Compound  Case  Functional  Remark  Result
a free neutral Pd atom  lowest spin-unrestricted state found  scalar-relativistic r2SCAN  -  net number of unpaired spins 0.00; highest occupied orbital energy -4.03 eV
rutile modification of TiO2  (001) layer biaxially strained by -1%, P42/mnm space group  r2SCAN+rVV10  not checked against measurements  total-energy difference (strained minus stress-free cell) 7.6 meV per formula unit; ½(σ11 + σ22) in the film plane (positive when tensile) -4.1 GPa
interstitial oxygen in amorphous indium gallium zinc oxide (In:Ga:Zn = 1:4:1)  at a site where it rests at charge 0 as a peroxide ion, with O bonded to Ga at 1.91 Å, Zn at 1.94 Å, and O bonded to Ga at 1.86 Å, In at 2.26 Å  DD-PBE0  a learned potential made the glass; not checked against measurements, and a related check on crystals missed; a single hole may be bound too weakly; one site in one model; includes a lasting rearrangement of the glass  effective correlation energy U_eff -1.08 eV
gaseous SiEt4  name: tetraethylsilane  binary-encounter-Bethe (BEB) theory on Hartree-Fock orbitals with an ωB97M-V threshold  not checked against measurements  electron-impact TICS at 70 eV 25.9 Å²; electron-impact TICS at 100 eV 25.0 Å²; electron-impact TICS at 200 eV 19.5 Å²; electron-impact TICS at 500 eV 11.3 Å²; electron-impact TICS at 1000 eV 6.80 Å²
perovskite SrTiO3 with 1 Ca for Ti and 1 O vacancy in 8 formula units  lowest arrangement found, stress-free, space group P1, pseudocubic axes a ≤ b ≤ c  DFT-LDA  not checked against measurements  a 3.872 Å; length of lattice vector b 3.897 Å; c 3.906 Å; cell volume per formula unit 58.94 Å3; mean interoctahedral B–X–B bond angle 166.7 degrees; maximum deviation of the cell angles from 90° 0.5 degrees
fcc metallic rhodium  substitutional Pd dopant (PdRh)  RPBE  the same calculation in PBEsol missed its lab check  diagonal component of the isotropic elastic dipole tensor, P11 = P22 = P33 (positive for lattice expansion) 2.0 eV
w-aluminium nitride  substitutional Sn on the Al site (SnAl), lowest formation energy configuration for each q  DD-r2SCAN  not checked against measurements  Ω_rel for q = -1 with EF at the valence-band maximum 14.2 Å3; defect relaxation volume in charge state -1 at EF = E_CBM 7.2 Å3; linear strain dependence of the formation energy under in-plane biaxial tension on (001), defect charge -1, Fermi level pinned at the valence band edge -289 meV/%; strain sensitivity of the charged-state formation energy at the VBM, q = -1, uniaxial tensile stress along [100], signed per unit tensile strain -103 meV/%
a free-standing (110) film of 6 cation layers cut from tetragonal (P42/nmc) Hf0.5Zr0.5O2  indexed on a 3.6 × 3.6 × 5.2 Å cell, Hf and Zr in alternate planes, with 1 × (O replaced by 2 Cl) on each face per 26 Å² cell  r2SCAN+rVV10  not checked against measurements; the film left that phase as it relaxed, and what it became depends on the search  average surface M–Cl_2c bond length 2.61 Å; average Bader charge of surface Cl_2c -0.64 e; average surface M–O_2c bond length 1.91 Å; average Bader charge of surface O_2c -1.15 e; average surface M–O_4c bond length 2.17 Å; average Bader charge of surface O_4c -1.35 e
wurtzite AlN co-doped with Mg (8.33% of cation sites) and Ti (8.33% of cation sites)  (0001) film, -3% biaxial strain, Al40Mg4Ti4N48 SQS cell, homogeneous polarization switching via the h-BN-like structure  r2SCAN meta-GGA  not checked against measurements  ΔEsw (switching barrier) 568.4 meV per formula unit; energy of the switched state relative to the initial state, with the dopant sites unchanged 5.7 meV per formula unit; spontaneous polarisation along c, taken as half the switched charge 144.2 μC/cm²
otherwise unpassivated GaN(10-10) surface  reaction NH2* + H* → NH* + H2(g) (elimination from an adsorbed fragment; the group's H leaves with the other site's H, and its N atom bonds to that site) at two bonded surface atoms (Ga-NH2 and N-H), surface cell area 1.32 nm²  ωB97M-V//r2SCAN+rVV10  not checked against measurements  reaction energy with products at infinite separation 3.99 eV
aqueous-phase OH⁻-induced scission of the silicon–nitrogen bond in SiH2(NH2)-NHSiH3 (a cluster representing hydrogen-rich nitride or polysilazane)  1 M etchant, 3 more waters treated explicitly, associative channel  LC-ωPBE-D3(BJ)/SMD//B3LYP-D4  this method missed its lab check; the change with temperature is unreliable; ωB97M-V's Si-N barriers are far below those from measured etch rates  log10(k_Eyring/s⁻¹) per bond at 80 °C with 1 mol/L etchant 3.1
SiMe2Cl2 adsorbed on bare Ir(111)  coverage 0.98 per nm², reacted: split into SiC2H6Cl (on Ir) and Cl (on Ir), 1 Si-Cl bond opened  r2SCAN+rVV10  this method missed its lab check; other products may be lower  ΔE_ads, reactive, from the gas phase (exothermic < 0) -1.90 eV
Mo(110)-(2×1) with 0.5 ML of O in threefold hollow sites  N atom (in C8H24N4Ta; bonded to 2 C and Ta, and to Mo of the surface) of reacted Ta(NMe2)5 (split into C8H24N4Ta (on Mo and O) and C2H6N (on Mo)), adsorbed at a surface density of 0.89 × 10¹⁴ per cm²  PBEsol ΔSCF on r2SCAN+rVV10 geometries  not checked against measurements; other products may be lower  N 1s core-level shift (CLS) referenced to the average of the distinct N sites bonded to 2 C and Ta in a free Ta(NMe2)5 molecule, with the adsorbate-free substrate's work function added 0.98 eV
sinoite (disilicon dinitride oxide)  substitutional B on the Si site (BSi), charge +1, spin 1, about C1 symmetry, nucleus: O with 1 B at 1.42 Å and 1 Si at 1.64 Å, 2.49 Å from the atom with the most spin  PBEsol on HSE06 geometries  -  a_iso(¹⁷O) -8.37 MHz; oxygen-17 anisotropic hyperfine constant b, defined by A∥ = a + 2b 4.60 MHz; ¹⁷O nuclear quadrupole coupling e²Qq/h -5.70 MHz; net spin within the atom's Voronoi cell 0.112 electrons
amorphous InGaZnO4  O atom (bonded to 2 In and 2 Ga; 2.43 Å from the defect) at interstitial H (charge +1; as a hydroxyl; nearest metals Zn at 2.2 Å, Ga at 2.3 Å, In at 2.4 Å, In at 2.6 Å and Zn at 2.7 Å)  HSE06 on r2SCAN geometries  such values missed their lab check; a learned potential made the glass  ¹⁷O quadrupolar coupling constant C_Q 2.70 MHz
monoclinic hafnium dioxide  vacancy–C complex (VO–CO), charge +1, spin 1/2, on the O site with 4 Hf at a mean 2.20 Å and the O site with 3 Hf at a mean 2.08 Å, about C1 symmetry, nucleus: Hf with 6 O at 2.05 to 2.23 Å and 1 C at 2.34 Å, 2.34 Å from the atom with the most spin  HSE06 hybrid DFT  this charge is never the stable one; the isotropic part lacks core polarization  A_iso(¹⁷⁷Hf) 81.0 MHz; b(¹⁷⁷Hf) in A∥ = a + 2b 12.3 MHz